{"formula": "YGa3S6", "sg": "R-3, No. 148", "xc": "r²SCAN", "bulk elastic modulus [GPa]": 67}
{"formula": "ZnCo2O5", "sg": "C2/m, No. 12", "xc": "GGA-PBEsol", "crystallographic density Dx [g/cm³]": 5.82, "energy relative to the most stable decomposition products [meV atom⁻¹]": 124}
{"formula": "Zr2VN3", "sg": "Immm, No. 71", "xc": "PBEsol+DMFT at 600 K with a fixed double counting, paramagnetic", "DMFT-calculated electronic gap of the paramagnet [eV]": 0.0, "highest DMFT-calculated instantaneous local moment along the quantization axis [Bohr magnetons]": 2.44, "largest PM-state long-lived site magnetic moment along one axis calculated with DMFT [Bohr magnetons]": 1.99}
{"formula": "PdCrTiO6", "sg": "P42nm, No. 102", "xc": "r²SCAN", "remark": "the magnetic order is undecided", "net spin moment [μ_B/atom]": 0.00}
{"formula": "Co2MnAl", "sg": "Fm-3m", "xc": "r2SCAN+DMFT at 600 K with a fixed double counting, paramagnetic", "DMFT-calculated electronic gap of the paramagnet [eV]": 0.0}
{"formula": "ZnAl2GeN4", "sg": "I-42m, No. 121", "xc": "r2SCAN+rVV10", "net spin moment [μ_B/atom]": 0.00}
{"formula": "tetragonal WSi2", "sg": "I4/mmm", "xc": "r²SCAN", "net spin moment [μ_B/atom]": 0.00}
{"formula": "CaCuO2", "sg": "Cmmm", "xc": "r2SCAN+U", "ΔHf [eV per atom]": -2.01}
{"formula": "half-Heusler YPdSb", "xc": "r²SCAN", "ΔHf [eV per atom]": -1.24}
{"formula": "SrCrN2", "sg": "P21/c, No. 14", "xc": "PBE0", "computed minimum vertical gap between the valence and conduction bands [eV]": 2.21, "computed energy gap including spin-orbit interaction [eV]": 2.11, "crystallographic density Dx [g/cm³]": 4.67, "energy relative to the most stable decomposition products [meV atom⁻¹]": 115}
{"formula": "aluminium sulphide", "sg": "Imm2, No. 44", "xc": "AFQMC on the volume (with the RPA's size correction and r2SCAN+rVV10's curve)", "bulk modulus K calculated with AFQMC [GPa]": 37.9, "AFQMC equilibrium volume [Å³ per atom]": 21.39}
{"formula": "TeBr", "sg": "C2/m, No. 12", "xc": "rev-vdW-DF2", "mean atomic volume [Å³ per atom]": 32.9}
{"formula": "chalcopyrite silver aluminium telluride", "xc": "the RPA on a second structure type (on r2SCAN's orbitals)", "random phase approximation (RPA) energy difference, α-NaFeO2-type minus given structure [meV atom⁻¹]": 156, "abs(E_RPA − E_RPA(α-NaFeO2-type)) [meV atom⁻¹]": 156}
{"formula": "Sc5SiTe5", "sg": "C2/m", "xc": "r2SCAN+rVV10", "shear modulus of elasticity [GPa]": 40, "E [GPa]": 99}
{"formula": "defect chalcopyrite cadmium thiogallate", "sg": "I-4, No. 82", "observed": "band gap = 3.44 eV (298 K, direct; nature of gap disputed, absorption)", "xc": "HSE06, with r2SCAN's spin-orbit correction", "computed bandgap of the PV cell absorber [eV]": 3.34}
{"formula": "M'-type yttrium tantalate", "case": "(010) slab", "xc": "r²SCAN", "specific surface energy [J/m²]": 0.81}
{"formula": "AlSiCN", "sg": "P3m1, No. 156", "case": "ISPIN = 1", "xc": "r²SCAN", "ΔHf [eV per atom]": -0.46}
{"formula": "thortveitite-type In2Ge2O7", "sg": "C2/m", "xc": "G0W0 from r2SCAN, before the exciton", "computed Eg (G0W0, no excitonic correction) [eV]": 4.57}
{"formula": "Zn5TeSe4", "sg": "I-4m2, No. 119", "xc": "HSE06", "computed bandgap [eV]": 2.07}
{"formula": "AgTiF6", "sg": "P-1, No. 2", "xc": "r2SCAN+U+rVV10", "shear modulus of elasticity [GPa]": 16, "E [GPa]": 41}
{"formula": "BaCa2MgSi2O8", "sg": "P-3", "xc": "the RPA on formation and cohesion (on r2SCAN's orbitals)", "RPA atomization energy per atom [eV per atom]": 5.80, "RPA formation energy [eV per atom]": -3.31}
{"formula": "Y2SiSe", "sg": "Cmcm, No. 63", "case": "(010) slab", "xc": "r2SCAN+rVV10", "specific surface energy [J/m²]": 0.58}
{"formula": "MgCdZn2Se4", "sg": "I-4, No. 82", "xc": "r²SCAN", "ΔHf [eV per atom]": -0.97}
{"formula": "BaPd5Si2", "sg": "Immm, No. 71", "xc": "r²SCAN", "crystallographic density Dx [g/cm³]": 8.35, "energy relative to the most stable decomposition products [meV atom⁻¹]": 4, "cohesive energy Ec [eV per atom]": 4.69, "total DOS at the Fermi energy [per eV per atom]": 0.42}